r2SCAN + T-matrix and Boltzmann transport run on zincblende SiC, W-on-C substitution (W(C)), 1×10²⁰ cm⁻³ defects in the +4 charge state, W displaced on relaxation into an interstitial–vacancy-like pair, without phonon–carrier scattering (remark: this method missed its lab check on dopants that give free carriers; the defect's scattering is probably a little low; may not be converged in the phonon mesh) finished: lattice thermal conductivity (LTC) at T = 200 K = 125 W m⁻¹ K⁻¹, lattice thermal conductivity (LTC) at T = 400 K = 91.1 W m⁻¹ K⁻¹, lattice thermal conductivity (LTC) at T = 600 K = 73.9 W m⁻¹ K⁻¹
PBEsol (partly with r2SCAN force constants) + T-matrix and Boltzmann transport run on ZnInGaO4 [R3m], V on Zn's site, ordered model, charge +3, no free-carrier scattering, 1e20 defects/cm³, averaged over directions (remark: the same calculation in r2SCAN missed its lab check on dopants that give free carriers; the defect's scattering is probably a little low; the real, disordered material conducts heat much less well) finished: lattice thermal conductivity (LTC) at T = 200 K = 25.9 W m⁻¹ K⁻¹, lattice thermal conductivity (LTC) at T = 400 K = 12.6 W m⁻¹ K⁻¹, lattice thermal conductivity (LTC) at T = 600 K = 8.39 W m⁻¹ K⁻¹
r2SCAN + T-matrix and Boltzmann transport run on zinc-blende GaP [F-43m], interstitial Cu, charge +1, no free-carrier scattering, 1e20 defects/cm³ (remark: this method missed its lab check on dopants that give free carriers; the defect's scattering is probably a little low; may not be converged in the phonon mesh) finished: lattice thermal conductivity (LTC) at T = 200 K = 51.2 W m⁻¹ K⁻¹, lattice thermal conductivity (LTC) at T = 400 K = 28.0 W m⁻¹ K⁻¹, lattice thermal conductivity (LTC) at T = 600 K = 20.0 W m⁻¹ K⁻¹
PBEsol (partly with r2SCAN force constants) + T-matrix and Boltzmann transport run on β-Si₃N₄ [P6₃/m, hexagonal], H-on-N substitution (H(N)), isotropic average, 1 × 10²⁰ cm⁻³ defects of charge +2 at the N(2c) site on the C_3 axis, excluding scattering by free carriers (remark: the same calculation in r2SCAN missed its lab check on dopants that give free carriers; the defect's scattering is probably a little low; this method makes the pure crystal's conductivity far too high; rough, as a distortion around the defect is nearly unstable) finished: lattice thermal conductivity (LTC) at T = 200 K = 112 W m⁻¹ K⁻¹, lattice thermal conductivity (LTC) at T = 400 K = 62.6 W m⁻¹ K⁻¹, lattice thermal conductivity (LTC) at T = 600 K = 44.3 W m⁻¹ K⁻¹
PBEsol (partly with r2SCAN force constants) + T-matrix and Boltzmann transport run on zincblende GeSi, Zn-on-Ge substitution (Zn(Ge)), ordered approximant, net defect charge -2 e, 1×10²⁶ defects/m³, e-ph scattering omitted (remark: the same calculation in r2SCAN missed its lab check on dopants that give free carriers; the real, disordered material conducts heat much less well) finished: lattice thermal conductivity (LTC) at T = 200 K = 110 W m⁻¹ K⁻¹, lattice thermal conductivity (LTC) at T = 400 K = 57.8 W m⁻¹ K⁻¹, lattice thermal conductivity (LTC) at T = 600 K = 39.2 W m⁻¹ K⁻¹
r2SCAN + T-matrix and Boltzmann transport run on monoclinic HfO2 [P21/c], Nb on Hf's site, charge +1, no free-carrier scattering, 1e20 defects/cm³, averaged over directions (remark: this method missed its lab check on dopants that give free carriers; the defect's scattering is probably a little low; the host's anharmonic force constants fit less well than usual) finished: lattice thermal conductivity (LTC) at T = 200 K = 19.9 W m⁻¹ K⁻¹, lattice thermal conductivity (LTC) at T = 400 K = 9.18 W m⁻¹ K⁻¹, lattice thermal conductivity (LTC) at T = 600 K = 6.18 W m⁻¹ K⁻¹
HSE06 (partly with r2SCAN force constants) + T-matrix and Boltzmann transport run on α-Al2O3 [R-3c], Pd on Al's site, charge +1, no free-carrier scattering, 1e20 defects/cm³, averaged over directions (remark: the same calculation in r2SCAN missed its lab check on dopants that give free carriers; the defect's scattering is probably a little low) finished: lattice thermal conductivity (LTC) at T = 200 K = 49.8 W m⁻¹ K⁻¹, lattice thermal conductivity (LTC) at T = 400 K = 21.9 W m⁻¹ K⁻¹, lattice thermal conductivity (LTC) at T = 600 K = 14.7 W m⁻¹ K⁻¹
HSE06 (partly with r2SCAN force constants) + T-matrix and Boltzmann transport run on wurtzite GaN [P63mc], P on Ga's site, charge +2, no free-carrier scattering, 1e20 defects/cm³, averaged over directions (remark: the same calculation in r2SCAN missed its lab check on dopants that give free carriers; the defect's scattering is probably a little low) finished: lattice thermal conductivity (LTC) at T = 200 K = 243 W m⁻¹ K⁻¹, lattice thermal conductivity (LTC) at T = 400 K = 109 W m⁻¹ K⁻¹, lattice thermal conductivity (LTC) at T = 600 K = 73.0 W m⁻¹ K⁻¹
r2SCAN + T-matrix and Boltzmann transport run on wurtzite AlN [P6₃mc, hexagonal], In-on-Al substitution (In(Al)), charge state 0, defect concentration 1×10²⁰ cm⁻³, orientational average (remark: this method missed its lab check) finished: lattice thermal conductivity (LTC) at T = 200 K = 190 W m⁻¹ K⁻¹, lattice thermal conductivity (LTC) at T = 400 K = 111 W m⁻¹ K⁻¹, lattice thermal conductivity (LTC) at T = 600 K = 79.1 W m⁻¹ K⁻¹
HSE06 (partly with r2SCAN force constants) + T-matrix and Boltzmann transport run on diamond cubic Si [Fd-3m], interstitial W, neutral, 1e20 defects/cm³ (remark: the same calculation in r2SCAN missed its lab check; from a small supercell, whose images affect the defect strongly) finished: lattice thermal conductivity (LTC) at T = 200 K = 64.6 W m⁻¹ K⁻¹, lattice thermal conductivity (LTC) at T = 400 K = 40.6 W m⁻¹ K⁻¹, lattice thermal conductivity (LTC) at T = 600 K = 31.0 W m⁻¹ K⁻¹
r2SCAN + T-matrix and Boltzmann transport run on cubic diamond (C), substitutional F dopant (F(C)), charge state -1, 2 unpaired electrons, free-carrier scattering neglected, defect concentration 1 × 10²⁰ cm⁻³ (remark: this method missed its lab check on dopants that give free carriers; leaves out scattering by the defect's spin or reorientation) finished: lattice thermal conductivity (LTC) at T = 200 K = 1150 W m⁻¹ K⁻¹, lattice thermal conductivity (LTC) at T = 400 K = 493 W m⁻¹ K⁻¹, lattice thermal conductivity (LTC) at T = 600 K = 417 W m⁻¹ K⁻¹
HSE06 (partly with r2SCAN force constants) + T-matrix and Boltzmann transport run on diamond-cubic Ge, substitutional Ru dopant (Ru(Ge)), electrically neutral, 1x10^20 defects/cc (remark: the same calculation in r2SCAN missed its lab check; from a small supercell, whose images affect the defect strongly) finished: lattice thermal conductivity (LTC) at T = 200 K = 75.7 W m⁻¹ K⁻¹, lattice thermal conductivity (LTC) at T = 400 K = 38.9 W m⁻¹ K⁻¹, lattice thermal conductivity (LTC) at T = 600 K = 26.3 W m⁻¹ K⁻¹
HSE06 (partly with r2SCAN force constants) + T-matrix and Boltzmann transport run on wurtzite BeO [P63mc], S on O's site, neutral, 1e20 defects/cm³, averaged over directions (remark: the same calculation in r2SCAN missed its lab check) finished: lattice thermal conductivity (LTC) at T = 200 K = 357 W m⁻¹ K⁻¹, lattice thermal conductivity (LTC) at T = 400 K = 171 W m⁻¹ K⁻¹, lattice thermal conductivity (LTC) at T = 600 K = 116 W m⁻¹ K⁻¹
PBEsol (partly with r2SCAN force constants) + T-matrix and Boltzmann transport run on zincblende GaAs, interstitial Mg (Mgᵢ), defects of charge +2 at 1 × 10²⁰ cm⁻³, no scattering by free electrons or holes (remark: the same calculation in r2SCAN missed its lab check on dopants that give free carriers; the defect's scattering is probably a little low) finished: lattice thermal conductivity (LTC) at T = 200 K = 38.7 W m⁻¹ K⁻¹, lattice thermal conductivity (LTC) at T = 400 K = 19.9 W m⁻¹ K⁻¹, lattice thermal conductivity (LTC) at T = 600 K = 13.3 W m⁻¹ K⁻¹
r2SCAN + T-matrix and Boltzmann transport run on B1 MgO, interstitial As (Asᵢ), defects of charge +3 at 1 × 10²⁰ cm⁻³, no scattering by free electrons or holes (remark: this method missed its lab check on dopants that give free carriers; the defect's scattering is probably a little low) finished: lattice thermal conductivity (LTC) at T = 200 K = 38.8 W m⁻¹ K⁻¹, lattice thermal conductivity (LTC) at T = 400 K = 23.8 W m⁻¹ K⁻¹, lattice thermal conductivity (LTC) at T = 600 K = 17.2 W m⁻¹ K⁻¹
HSE06 (partly with r2SCAN force constants) + T-matrix and Boltzmann transport run on zincblende InP [F4̄3m, cubic], H-on-P substitution (H(P)), defect charge +2, H in a relaxed off-site position, scattering by free carriers excluded, 1e20 defects per cm³ (remark: the same calculation in r2SCAN missed its lab check on dopants that give free carriers; the defect's scattering is probably a little low) finished: lattice thermal conductivity (LTC) at T = 200 K = 21.9 W m⁻¹ K⁻¹, lattice thermal conductivity (LTC) at T = 400 K = 13.4 W m⁻¹ K⁻¹, lattice thermal conductivity (LTC) at T = 600 K = 9.85 W m⁻¹ K⁻¹
r2SCAN + T-matrix and Boltzmann transport run on bixbyite In2O3 [Ia-3], Ga on In's site, S6-symmetric In site, charge +2, no free-carrier scattering, 1e20 defects/cm³ (remark: this method missed its lab check on dopants that give free carriers; the defect's scattering is probably a little low; rough, as an atom is too loosely held to be harmonic) finished: lattice thermal conductivity (LTC) at T = 200 K = 13.2 W m⁻¹ K⁻¹, lattice thermal conductivity (LTC) at T = 400 K = 7.23 W m⁻¹ K⁻¹, lattice thermal conductivity (LTC) at T = 600 K = 5.23 W m⁻¹ K⁻¹
PBEsol (partly with r2SCAN force constants) + T-matrix and Boltzmann transport run on α-Ga₂O₃, Hf-on-Ga substitution (Hf(Ga)), charge state +1, free-carrier scattering neglected, defect concentration 1 × 10²⁰ cm⁻³, directionally averaged (remark: the same calculation in r2SCAN missed its lab check on dopants that give free carriers; the defect's scattering is probably a little low) finished: lattice thermal conductivity (LTC) at T = 200 K = 20.1 W m⁻¹ K⁻¹, lattice thermal conductivity (LTC) at T = 400 K = 9.62 W m⁻¹ K⁻¹, lattice thermal conductivity (LTC) at T = 600 K = 6.53 W m⁻¹ K⁻¹
HSE06 (partly with r2SCAN force constants) + T-matrix and Boltzmann transport run on BN [F-43m], interstitial Si, neutral, 1e20 defects/cm³ (remark: the same calculation in r2SCAN missed its lab check; from a small supercell, whose images affect the defect strongly) finished: lattice thermal conductivity (LTC) at T = 200 K = 350 W m⁻¹ K⁻¹, lattice thermal conductivity (LTC) at T = 400 K = 225 W m⁻¹ K⁻¹, lattice thermal conductivity (LTC) at T = 600 K = 204 W m⁻¹ K⁻¹
PBEsol (partly with r2SCAN force constants) + T-matrix and Boltzmann transport run on rutile SnO₂, Mo-on-Sn substitution (Mo(Sn)), charge state +2, free-carrier scattering neglected, defect concentration 1 × 10²⁰ cm⁻³, directionally averaged (remark: the same calculation in r2SCAN missed its lab check on dopants that give free carriers; the defect's scattering is probably a little low; the change in the bonds probably reaches beyond the atoms calculated) finished: lattice thermal conductivity (LTC) at T = 200 K = 39.7 W m⁻¹ K⁻¹, lattice thermal conductivity (LTC) at T = 400 K = 20.9 W m⁻¹ K⁻¹, lattice thermal conductivity (LTC) at T = 600 K = 14.2 W m⁻¹ K⁻¹